Simulation summary

Si$_{6}$C$_{5}$Sn (space group P3m1, No. 156), at 1.5 GPa / HSE06 / theoretical E$_{g}$: 0.0 eV
Pb$_{3}$ZnS$_{4}$ (space group Pmn2$_{1}$, No. 31) / HSE06 / theoretical E$_{g}$: 1.6 eV
V$_{2}$PdSi$_{2}$ (space group P4/mbm, No. 127), (001) in-plane biaxial strain of -2.25%, no out-of-plane cell relaxation / PBEsol / theoretical E$_{g}$: 0.0 eV
Mo2OsTe4 (space group P-1) / B1WC / theoretical E$_{g}$: 1.0 eV
MgHgZnTe3 (space group Imm2), +1.8% shear strain between [010] and [001] / HSE06 / theoretical E$_{g}$: 1.5 eV
Pb$_{2}$Ta$_{2}$O$_{7}$ (space group C2/m, No. 12) / SCAN / theoretical E$_{g}$: 3.3 eV
CoCu$_{2}$In$_{3}$ (space group P$\bar{3}$m1, No. 164) / HSE06 / theoretical E$_{g}$: 0.0 eV
Ca$_{3}$Au$_{2}$AgAl$_{3}$ (space group P$\bar{6}$2m, No. 189), constrained to the Ca$_{3}$Au$_{2}$AgIn$_{3}$ lattice / SG4 / theoretical E$_{g}$: 0.0 eV
Y$_{4}$Au$_{2}$ZnGa (space group R$\bar{3}$m, No. 166) / r²SCAN+rVV10 / theoretical E$_{g}$: 0.0 eV
α-B2O3 (space group P3121), started as P31 / HSE06@PBE / theoretical E$_{g}$: 8.5 eV [measured: band gap 9.0 eV (α, hexagonal)]
Ag$_{3}$TlTiS$_{4}$ (space group P$\bar{4}$3m, No. 215) / HSE06 / theoretical E$_{g}$: 2.5 eV
beta-KrF$_{2}$ (space group P4$_{2}$/mnm, No. 136) / r²SCAN+D3(BJ) / theoretical E$_{g}$: 3.4 eV
C4H12I4N2 (space group P-1), at 6 GPa / HSE06 / theoretical E$_{g}$: 2.5 eV
Zr$_{2}$NiSi$_{2}$ (space group Immm, No. 71) / MS1 / theoretical E$_{g}$: 0.0 eV
NbMo$_{2}$Te$_{6}$ (space group C2/m, No. 12) / rev-vdW-DF2 / theoretical E$_{g}$: 0.0 eV
Sc$_{5}$GaTe$_{4}$ (space group I4/m, No. 87), at 2 GPa / HSE06 / theoretical E$_{g}$: 0.0 eV